DFT results

We ran HSE06 hybrid DFT on AlB3P4 (P-43m) and found that its calculated energy band gap is 1.8 eV.
We ran DFT (PBEsol) on the (11-20) surface plane of PbCdTe2 (R-3m) (4.5 Å film) and found that its conduction band minimum below the vacuum level is 3.9 eV.